First-principles data

compound	space group	case	theory	remark	result
bare Ru(0001) surface	-	ordered monolayer of the phosphonic acid C12H27O3P (R-PO(OH)2 → RPO3* + H2, R = dodecyl)	rev-vdW-DF2	not checked against measurements; a small difference, which magnifies errors	reaction energy per added molecule (on going from 3.17 to 3.97 per nm², negative if favourable) -3.4 eV; reaction energy per added molecule (on going from 3.97 to 4.54 per nm², negative if favourable) -3.1 eV
the gas-phase dissociation SiMe2(NEtMe)⁺ → SiMe2 + NEtMe⁺ (rearranged)	-	-	ωB97M-V//ωB97X-D3(BJ)	not checked against measurements	dissociation energy at 0 K 2.68 eV
beta-silicon nitride	#176	titanium interstitial defect (Ti_{i}), charge +2, spin 1, about S6 symmetry, nucleus: Ti with 6 N at 2.39 Å, part of the defect and with the most spin	r2SCAN on HSE06 geometries	transition-metal guests' couplings missed their lab check; the orbital term is left out, and may be large; in a test radical the isotropic part was over 25% off the all-electron value	axial ⁴⁷Ti hyperfine coupling b (A∥ = a + 2b) -0.38 MHz
clean Si(111)-2×2 with adatoms	-	band of the Si-B stretch of BH3 bonded to Si (mixed with the motion of the slab's own bonds; one mode per cell) at the reacting site after the step B2H6(g) → BH3* + BH3(g) (at an adatom and the nearest rest atom (bare Si and bare Si)), 1.5 nm² cell	rev-vdW-DF2	not checked against measurements; the product may have lower forms	infrared intensity (per cell, field normal to the surface) 2.6 km/mol
ordered Sc0.125Al0.875N	#8	cobalt substitutional on aluminum (CoAl), an ordered alloy, on the 2a site with 4 N neighbours at a mean 1.91 Å	r2SCAN	-	unpaired electrons (charge +1) 5; unpaired electrons (charge 0) 4; unpaired electrons (charge -1) 3; unpaired electrons (charge -2) 2; local moment on the Co atom (charge +1, in its PAW sphere) 2.99 μB; local moment on the Co atom (charge 0, in its PAW sphere) 2.81 μB
ZrSi2 (zirconium disilicide)	#63	off-center F on Si's site, the 4c Si site whose nearest neighbor is Si at 2.60 Å	r2SCAN	-	relaxation volume (216-site supercell) 4.1 Å³; distance from the defect atom to the nearest Zr atom 2.20 Å; displacement of the F defect atom from the center of its site 0.86 Å; Bader charge of the F defect atom -0.83 e
GaN (gallium nitride)	#186	In on Ga's site at the threading screw (c-type) dislocation, Burgers vector [0001], line along [0001], lowest core structure found, one defect per 10.4 Å of line	HSE06 on r2SCAN geometries	not checked against measurements	most stable charge state (at the core, Fermi level at mid-gap) 0.00 e; most stable charge state (in the bulk, Fermi level at mid-gap) 0.00 e
clean (10-10) surface of AlN	-	reaction Mg (adatom) + Al (top layer) → Mg (top layer) + Al (adatom) (an adatom's exchange into the top layer), 1.23 nm² cell	RPBE//r2SCAN+rVV10	not checked against measurements	reaction energy 0.19 eV
gaseous YI3⁻	-	doublet, anion of: yttrium triiodide	ωB97X-D3(BJ)	-	Hirshfeld charge on the Y atom 0.14 e; Hirshfeld charge on each I atom -0.38 e; Hirshfeld spin population on the Y atom 0.90; Hirshfeld spin population on each I atom 0.03
a-SiO2 with a surface OH coverage of 4.1 per nm²	-	reaction [C5H9O2]* + MoCl5 → Cl* + [C5H9O2]MoCl4 at a full inhibitor layer of pivalic acid (bound by tBuCOOH + OH* → C5H9O2* + H2O; 2.8 per nm²), 1.45 nm² cell, gas at 10 Pa	transition-state theory on r2SCAN+rVV10	not checked against measurements; an unconfirmed saddle; one patch of a glass that a learned potential made; the slab has a lower form; with estimated vibrations	Arrhenius activation energy of the reaction from the adsorbed state (400 °C) 1.11 eV; log10 of the prefactor of the reaction from the adsorbed state in s⁻¹ (400 °C) 13.2; log10 of the rate constant of the reaction from the adsorbed state in s⁻¹ (400 °C) 4.9; log10 of the reverse rate constant in s⁻¹ (400 °C) 5.7; log10 of the reaction probability per collision (400 °C) -6.2
Cl-terminated Ge(001)-(2×1)	-	reaction GeH2(g) + Cl* → GeH2Cl* (insertion in a surface bond) at a surface Ge atom, 2.56 nm² cell	ωB97M-V//r2SCAN+rVV10	not checked against measurements	adsorption energy before reaction (negative if bound) -1.21 eV; reaction energy (from the separated reactants to the product) -2.17 eV
O vacancy near the interface of SiO2 on relaxed Si0.25Ge0.75(001)	-	0.1 Å into the Si0.25Ge0.75 from interface 1, total charge 0, reaction: Si-Si + H2 → Si-H + H-Si	r2SCAN	one path at one site in one model; not checked against measurements	energy of the transition state relative to the neutral site alone and H2 in the gas 2.21 eV; energy of the final state relative to the neutral site alone and H2 in the gas 0.53 eV
Au_6 cluster on 1L-MoS2	-	lowest heaped or upright form	r2SCAN+rVV10	-	shortest Au-Au distance within the cluster 2.59 Å; shortest distance to a surface S atom 2.35 Å; net Bader charge on the cluster -0.03 e; net Hirshfeld spin moment on the cluster 0.0 μB; adhesion energy against the free cluster frozen in this shape (positive if bound) 2.31 eV
metal-insulator-metal stack of monoclinic (010) HfO2 with (001) TiN electrodes and an additional oxygen dose of 3.7 × 10¹⁴ atoms/cm²	-	O atom (bonded to 1 Nb at 1.94 Å and 2 Hf at 2.05 to 2.24 Å; bonded to the added Nb; 4.3 Å into the monoclinic HfO2(010) from the electrode's outer plane) at Nb on Hf's site (2.9 Å into the monoclinic HfO2(010) from the electrode's outer plane) in a stack	r2SCAN	one small model of the interface	Bader charge of O (ground state) -1.27 e; gain of electrons on the atom with a core hole (in the bands within about 1 eV of the Fermi level) 0.01
a-In-Ga-O (cation ratio In:Ga = 1:1)	-	Ga atom (neighbours O at 1.85, 1.90, 1.95 and 2.02 Å; H at 1.68 Å; nearest metal In at 3.11 Å; 1.68 Å from the defect) at an O vacancy holding one H (charge +1; as H on metal; the missing O was bonded to 1 In and 3 Ga; nearest metals Ga at 1.8 Å, In at 2.0 Å, Ga at 2.5 Å, Ga at 2.7 Å and Ga at 3.0 Å)	HSE06 on r2SCAN geometries	such values missed their lab check; a learned potential made the glass	quadrupole coupling C_Q of ⁷¹Ga -21.3 MHz; field-gradient asymmetry η 0.83
ZnInGaO4 (indium gallium zinc oxide)	#160	vanadium substitutional on gallium, ordered model, charge +2	PBEsol	its small supercell probably lowers the symmetry	distance from V to O (the 3 nearest O) 1.78 Å; stretching force constant between V and O (the 3 nearest O) 16.1 eV/Å²; distance from V to O (the 4th nearest O) 1.88 Å; stretching force constant between V and O (the 4th nearest O) 5.2 eV/Å²; distance from V to O (the 5th nearest O) 1.94 Å; stretching force constant between V and O (the 5th nearest O) 3.0 eV/Å²